- transition state of the gas-phase reaction Si(CH3)3(NHSi(CH3)3) + HOSiH2OSiH2OH → Si(CH3)3(OSiH2OSiH2OH) + Si(CH3)3(NH2), singlet path; path: proton relay through the neighboring OH; second reactant: a molecular model of a pair of neighbouring silanols; surface modeled: silica: ωB97X-D3(BJ) imaginary frequency magnitude 73 cm-1, Hirshfeld fragment charge (first reactant) 0.48 e
- the gas-phase dissociative electron attachment e⁻ + BBr3(SMe2) → BBr2(SMe2)⁻ (as loosely held pieces) + Br: PBE0-D3(BJ)//ωB97X-D3(BJ) (remark: not checked against measurements; a ground state's spin is unsure) thermochemical threshold at 0 K 3.34 eV
- KTaO₃ perovskite, (001) film at 0% biaxial strain, space group Pm-3m: GGA-PBEsol (remark: not checked against measurements) energy of the strained cell relative to the stress-free cell 0.0 meV per formula unit, ⟨σ_∥⟩ (tension positive) 0.0 GPa
- aqueous-phase attack of the OH⁻ ion that cleaves the Si–N bond of Si(NH₂)₃-NHSiF₃ (a cluster representing silicon nitride), 3 further explicit waters, etchant at 1 mol/L, associative path: ωB97M-V/C-PCM//B3LYP-D4 (remark: this method missed its lab check; ωB97M-V's Si-N barriers are far below those from measured etch rates) ΔG‡ at 25 °C (maximum rise in G from the reactants or any prior minimum) 72.2 kJ mol⁻¹, log10 of the reaction rate per bond in 1/s from the Eyring equation at 25 °C with 1 M etchant 0.1
- gas-phase ion-pair formation e⁻ + RhMeF2 → RhMeF⁺ + F⁻ + e⁻: r2SCAN-D4//ωB97X-D3(BJ) (remark: not checked against measurements) thermochemical threshold at 0 K 9.81 eV
- Al substituting for one Co atom at a depth of 0.1 Å in Co/Si-terminated CoSi(100): rev-vdW-DF2 (remark: this method missed its lab check on pure metals; the clean slab may be magnetic) E_sub (Al from Al(s), Co to FM Co(s)) 0.32 eV
- Hf₀.₅Zr₀.₅O₂, tetragonal, S.G. P42/nmc, cation sites 6.25% Y and 6.25% Ta, stress-free, one quasi-random Hf14Zr14Y2Ta2O64 cell: r2SCAN+rVV10 average effective coordination number of Ta 4.9, average first-shell bond length of Ta 1.957 Å, average effective coordination number of O 3.2, average first-shell bond length of O 2.137 Å
- Al₂Cu in I4/mcm, no. 140, freestanding 1.7-nm-thick (100)-oriented thin film, 17 atomic layers, both faces Al-terminated and cut 1.09 Å above the next Al layer: r2SCAN meta-GGA (remark: not checked against measurements) energy ΔE above the bulk crystal at T = 0 K with Al metal as the reservoir for atoms in excess of stoichiometry 0.135 eV/atom, 0 K surface excess energy per nominal area with a metallic Al reservoir for off-stoichiometric atoms 1.28 J/m^2